According to r2SCAN meta-GGA, a Cd_{Sn} center (site 2 of 5) in Y2Rh3Sn5 (space group Cmc2_1) (10% Cd substitution) has a density of states within about 0.4 eV of the Fermi energy of 0.477 states/eV per atom.
At the DFT (PBEsol) level, Ag12InAl3 (space group P4/mmm) (remark: doubtful) shows a density of states within about 0.4 eV of the Fermi energy of 0.318 states/eV per atom.
At the r2SCAN meta-GGA level, a Co_{Mo} center in dimolybdenum carbide (space group P-31m) (sublattice concentration 1/18) shows an a of 5.190 angstrom, a c-axis lattice parameter of 4.733 angstrom, a mean dopant-site bond length (CN = 3) of 1.957 angstrom and a relative variation of the volume per atom of -1.255 %.
According to OFR2, the (110) face of zinc metavanadate (space group Amm2) (t_film = 7.4 Å) (remark: doubtful: it includes the strain energy of another functional's geometry) has a γ_surf of 0.35 J/m^2.
According to r2SCAN+D3(BJ)-ATM, a neutral V_{N} center (site 4 of 4) in Sc6AlN7 (space group C2/m) (supercell size: 42 atoms, reference: pure elements) has a formation enthalpy of 3.46 eV.
At the r2SCAN meta-GGA level, a Cd_{Pt} center in L12 CoPt3 (sublattice concentration 1/24) (remark: doubtful: it includes the strain energy of another functional's geometry) shows a substitution energy of 0.24 eV.
At the HSE06 hybrid DFT level, a Nb_{Hf} center in RaSrHfSnO6 (space group F-43m) (sublattice concentration 1/4) (remark: doubtful: the run may have ended in a false, metastable or unconverged electronic or spin state) shows a calculated largest gap near E_F of 3.563 eV and a calculated energy gap between occupied and unoccupied states of 1.749 eV.
According to r2SCAN meta-GGA, a Re_{Pb} center in altaite (lead telluride) (6.25% Re substitution) has a net μ_spin per cell of 1.049 Bohr magnetons and a largest local spin magnetic moment μ_spin of 0.879 Bohr magnetons.
At the r2SCAN meta-GGA level, the (11-20) face of Mg4PtPdGe2 (space group P-6m2) (t_film = 4.4 Å) shows a density of states within about 0.2 eV of the Fermi energy of 0.369 states/eV per atom.
At the DFT (PBEsol) level, Co4NiPt4Cu (space group Cm) shows a Ni–neighbour distance averaged over the 12 closest atoms of 2.631 angstrom and a Pt–neighbour distance averaged over the 12 closest atoms of 2.666 angstrom.
According to SevenNet-0+D3(BJ) (machine-learned potential), a neutral V_{In} center (site 1 of 2) in In3Al2Sb5 (space group I-4m2) (supercell size: 30 atoms, reference: pure elements) has a formation enthalpy of 0.96 eV.
According to PBEsol+SOC, the (110) face of Mn4Co3Ni (space group P4/mmm) (t_film = 4.0 Å) has a calculated E_gap of 0.00 eV.